According to DFT (PBEsol), the rubidium barium tantalum oxide RbBa<sub>2</sub>TaO<sub>5</sub> (space group Immm) (biaxial ε<sub>∥</sub> = +1.6%, (010) plane) has a strain energy per atom of 5.621 meV per atom and a mean in-plane stress σ<sub>∥</sub> (positive = tensile) of 3.165 GPa.
At the WC level, chalcopyrite MgSiP<sub>2</sub> (under uniaxial strain of -2.25% in the [001] direction) shows a strain energy per atom of 0.886 meV per atom and a uniaxial stress (tension positive) of -0.579 GPa.
According to BLYP, Ag<sub>2</sub>CdGeSe<sub>2</sub>Te<sub>2</sub> (space group C2) (under uniaxial strain of +1% in the [010] direction, other dimensions fixed) has a strain energy per atom of 0.366 meV per atom and a uniaxial stress (tension positive) of 0.434 GPa.
According to DFT-LDA, ordered Sn<sub>0.5</sub>Ge<sub>0.5</sub>Se<sub>2</sub> (space group C2/m) (biaxial ε<sub>∥</sub> = -0.75%, (100) plane) has a strain energy per atom of 0.560 meV per atom and a mean in-plane stress σ<sub>∥</sub> (positive = tensile) of -0.625 GPa.
At the N12 level, tiemannite (HgSe) (under uniaxial strain of -1.5% in the [111] direction) shows a strain energy per atom of 1.231 meV per atom and a uniaxial stress (tension positive) of -0.850 GPa.
According to DFT (r2SCAN), the cesium scandium aluminum telluride Cs<sub>2</sub>ScAlTe<sub>4</sub> (space group C2) (biaxial ε<sub>∥</sub> = +1%, (001) plane) has a strain energy per atom of 0.577 meV per atom and a mean in-plane stress σ<sub>∥</sub> (positive = tensile) of 0.202 GPa.
According to SevenNet-l3i5 (machine-learned potential), MgSc2GeO6 (space group P-3m1) (-0.8% biaxial strain in the (0001) plane) has a strain energy per atom of 1.132 meV per atom and a mean in-plane stress σ<sub>∥</sub> (positive = tensile) of -1.802 GPa.
According to DFT (r2SCAN), ordered Mg<sub>0.5</sub>Cd<sub>0.25</sub>Hg<sub>0.25</sub>Se (space group Pm) (biaxial ε<sub>∥</sub> = +1.5%, (100) plane) has a strain energy per atom of 2.448 meV per atom and a mean in-plane stress σ<sub>∥</sub> (positive = tensile) of 0.894 GPa.
At the SevenNet-0+D3(BJ) (machine-learned potential) level, BaMgS<sub>2</sub>O<sub>8</sub> (space group R-3) (biaxial ε<sub>∥</sub> = +2.4%, (10-10) plane) shows a strain energy per atom of 4.481 meV per atom and a mean in-plane stress σ<sub>∥</sub> (positive = tensile) of 2.251 GPa.
According to DFT (PBEsol), ordered CuIn<sub>0.5</sub>Ga<sub>0.5</sub>Te<sub>2</sub> (space group I-42m) (biaxial ε<sub>∥</sub> = +1%, (001) plane) has a strain energy per atom of 1.047 meV per atom and a mean in-plane stress σ<sub>∥</sub> (positive = tensile) of 0.601 GPa.
At the GFN1-xTB (tight binding) level, ordered Sn<sub>0.5</sub>Ge<sub>0.2</sub>Si<sub>0.3</sub> (space group Imm2) (-2.4% biaxial strain in (100), no Poisson relaxation) shows a strain energy per atom of 14.96 meV per atom and a mean in-plane stress σ<sub>∥</sub> (positive = tensile) of -3.741 GPa.
According to r2SCAN-L, zincblende CdS (space group F-43m) (biaxial ε<sub>∥</sub> = -0.5%, (110) plane) has a strain energy per atom of 0.404 meV per atom and a mean in-plane stress σ<sub>∥</sub> (positive = tensile) of -0.412 GPa.
According to PET-MAD-S 1.6 (machine-learned potential), In5GaAs3PSb2 (space group P1) (+1.2% biaxial strain in the (010) plane) has a strain energy per atom of 1.961 meV per atom and a mean in-plane stress σ<sub>∥</sub> (positive = tensile) of 0.874 GPa.
At the hybrid DFT (HSE06) level, D022 VPd3 (space group I4/mmm) (-1% biaxial strain in the (001) plane) shows a strain energy per atom of 1.972 meV per atom.
According to hybrid DFT (HSE06), full-Heusler ZrRu<sub>2</sub>Sn (biaxial ε<sub>∥</sub> = +1%, (001) plane) has a strain energy per atom of 4.357 meV per atom and a mean in-plane stress σ<sub>∥</sub> (positive = tensile) of 4.197 GPa.
At the SevenNet-l3i5 (machine-learned potential) level, ordered Mg<sub>0.4</sub>Zn<sub>0.6</sub>Se<sub>0.8</sub>Te<sub>0.2</sub> (space group R3m) (under uniaxial strain of -2.4% in the [1-100] direction) shows a strain energy per atom of 2.248 meV per atom and a uniaxial stress (tension positive) of -1.105 GPa.
At the PET-OMAD-S (machine-learned potential) level, the magnesium yttrium nitride MgY<sub>3</sub>N (space group Pm-3m) (biaxial ε<sub>∥</sub> = +1.5%, (001) plane) shows a strain energy per atom of 4.251 meV per atom and a mean in-plane stress σ<sub>∥</sub> (positive = tensile) of 1.974 GPa.
According to vdW-DF2, K<sub>2</sub>HgSiSe<sub>4</sub> (space group I-42m) (under uniaxial strain of -2.4% in the [001] direction) has a strain energy per atom of 3.219 meV per atom and a uniaxial stress (tension positive) of -1.401 GPa.
According to DFT-LDA, In5GaSe3S3 (space group P3m1) (+2.25% biaxial strain in the (0001) plane) has a strain energy per atom of 7.422 meV per atom and a mean in-plane stress σ<sub>∥</sub> (positive = tensile) of 1.966 GPa.
At the PET-MAD-S 1.6 (machine-learned potential) level, the Au-Cu-Ag compound Au<sub>3</sub>CuAg<sub>2</sub> (space group C2/m) (under uniaxial strain of -1.5% in the [010] direction) shows a strain energy per atom of 0.663 meV per atom and a uniaxial stress (tension positive) of -0.800 GPa.
At the r2SCAN+D3(BJ) level, the indium gallium aluminum arsenide InGaAlAs<sub>3</sub> (space group P3m1) (under uniaxial strain of +1.5% in the [0001] direction) shows a strain energy per atom of 2.104 meV per atom and a uniaxial stress (tension positive) of 1.914 GPa.
At the DFT (r2SCAN) level, ilmenite-type LiNbO<sub>3</sub> (biaxial ε<sub>∥</sub> = +0.5%, (0001) plane) shows a strain energy per atom of 0.567 meV per atom and a mean in-plane stress σ<sub>∥</sub> (positive = tensile) of 1.621 GPa.
At the PET-OMat-S (machine-learned potential) level, the Ta-Cr compound Ta<sub>4</sub>Cr<sub>3</sub> (space group P6/mmm) (under uniaxial strain of +1.2% in the [0001] direction) shows a strain energy per atom of 2.094 meV per atom and a uniaxial stress (tension positive) of 3.515 GPa.
At the DFT (r2SCAN) level, Li<sub>2</sub>GeMoN<sub>4</sub> (space group I-4) (biaxial ε<sub>∥</sub> = +1%, (001) plane) shows a strain energy per atom of 0.763 meV per atom and a mean in-plane stress σ<sub>∥</sub> (positive = tensile) of 1.019 GPa.
According to MACE-MPA-0 (machine-learned potential), AgCNS (space group R3m) (+0.5% uniaxial strain along [1-100]) has a strain energy per atom of -0.548 meV per atom and a uniaxial stress (tension positive) of -0.158 GPa.
According to optB88-vdW, Ag<sub>2</sub>AsS<sub>3</sub> (space group Imm2) (biaxial ε<sub>∥</sub> = -3%, (100) plane) (remark: doubtful) has a strain energy per atom of 8.562 meV per atom.
According to TM, beta-GaN (under uniaxial strain of +0.75% in the [111] direction) has a strain energy per atom of 0.785 meV per atom and a uniaxial stress (tension positive) of 3.149 GPa.
At the vdW-DF3-opt2 level, ferroelectric orthorhombic HfO<sub>2</sub> (under uniaxial strain of -3% in the [001] direction) shows a strain energy per atom of 10.54 meV per atom and a uniaxial stress (tension positive) of -9.447 GPa.
According to optB88-vdW, HgSb2Se2Cl2 (space group C2/m) (+2.4% biaxial strain in the (001) plane, other dimensions held) has a strain energy per atom of 6.624 meV per atom and a mean in-plane stress σ<sub>∥</sub> (positive = tensile) of 1.505 GPa.
At the r2SCAN+D3(BJ) level, Hf2PtSe3Te3 (space group Cm) (-3% uniaxial strain along [010], other dimensions held) shows a strain energy per atom of 8.880 meV per atom and a uniaxial stress (tension positive) of -3.611 GPa.
According to MEAM (force field), the Mn-Fe compound MnFe<sub>2</sub> (space group Cmcm) (biaxial ε<sub>∥</sub> = -2.4%, (100) plane) has a strain energy per atom of 7.685 meV per atom and a mean in-plane stress σ<sub>∥</sub> (positive = tensile) of -4.160 GPa.
According to PET-OMAD-S (machine-learned potential), zincblende CdTe (+0.75% shear, axes [110] and [001]) has a strain energy per atom of 0.102 meV per atom and a τ of 0.135 GPa.